Calculated properties

Crystal  Symmetry  Functional  Density of states within about 0.2 eV of the Fermi level [states/eV per atom]  Mean Fermi velocity [10⁵ m/s]  Drude plasma energy (mean over directions) [eV]  Drude plasma energy (in the basal plane) [eV]  Drude plasma energy (along c) [eV]  Resistivity times mean free path, ρλ (mean over directions) [10⁻¹⁶ Ω m²]
ordered Ta₀.₅Nb₀.₅B  P-6m2  DFT (PBEsol)  0.152  4.761  2.658  2.141  3.468  39.01